Calculations on BaGaGeH in P3m1 with DFT-r2SCAN yield a rms displacement at 298 K (Ba, c) of 0.105 Å, a rms displacement at 298 K (Ba, perpendicular to c) of 0.092 Å, a rms displacement at 298 K (Ga, c) of 0.098 Å, a rms displacement at 298 K (Ga, perpendicular to c) of 0.089 Å, a rms displacement at 298 K (Ge, c) of 0.110 Å and a rms displacement at 298 K (Ge, perpendicular to c) of 0.084 Å.
With r2SCAN and r2SCAN+rVV10, we obtain for WMo2Se6 in P-6m2 a static dielectric constant of 12.